Calculated properties

Compound & Method & Remark & Bader charge on S (q = -1) [e] \\
\hline
an adatom of S on free-standing monolayer 1T-PtSe2 & HSE06 & such sites, shapes and spins missed their lab check & -0.49 \\